DFT results

PBE+D3(BJ) gives a sheet of ZrSeTe (space group P3m1, trigonal) (2 ML) a mean NN distance of 2.752 angstrom, a thickness d from the bottommost to the topmost atom of 9.781 angstrom and an average spacing between neighboring layers of 6.363 angstrom. GGA-PBEsol predicts that TaSiC2 (space group P63mc, hexagonal) has a DOS within ~0.4 eV of EF of 0.344 states/eV per atom. GGA-PBE gives the (001) face of stishovite (silicon dioxide) (space group P42/mnm, tetragonal) (d_slab = 4.0 Å) an IP of 6.9 eV. Experimentally, SiO2 (amorphous) has an ionisation energy of 9.4 eV. GGA-PBE predicts that hexagonal tantalum disilicide (0001) (d_slab = 4.4 Å) has an E_surf of 2.1 J/m2. GGA-PBE gives a vanadium substitutional on Y in half-Heusler yttrium platinum antimonide (doped with 12.5% vanadium) (remark: doubtful: the moment doesn't fit the electron count, so bands are partly filled on this k-mesh) a total spin moment per cell of 0.662 μB and a highest spin moment of any atom of 0.511 μB. SevenNet-l3i5 (machine-learned potential) predicts that the (001) face of beryllia (BeO) (space group P42/mnm, tetragonal) (d_slab = 8.1 Å) has an E_surf of 1.6 J/m2. PBE+D3(BJ) predicts that a sheet of TiSnSe4 (space group P2/m, monoclinic) (2 ML) has a WF of 5.7 eV. GGA-PBE gives Cs2AgAuI3Cl3 (space group Fmm2) (remark: doubtful) a c lattice constant of 11.23 angstrom and a mean separation ⟨d⟩ between gold and its 2 closest neighbors of 2.337 angstrom. GGA-PBEsol gives a (001) film of indium (In) (thickness ≈ 11 Å, Al substituted for the outermost In) a mean NN distance of 3.126 angstrom, a thickness d from the bottommost to the topmost atom of 8.576 angstrom and a shortest interatomic distance between a substituted site and the remainder of the film of 3.072 angstrom. rigid-ion Morse (force field) predicts that SnGeO4 (space group Cmmm, orthorhombic) has a volume of 11 Å^3/atom. HSE06@PBE gives cesium hexabromoselenate (Cs2SeBr6) (space group Fm-3m, cubic) a calculated Eg of 2.7 eV. GGA-PBEsol predicts that an Al substitutional on Si in SiGe (space group R-3m, rhombohedral) (-1% biaxial strain in the (0001) plane (cubic {111}), 12.5% Al substitution) has a calculated E_LUMO − E_HOMO of 0.000 eV.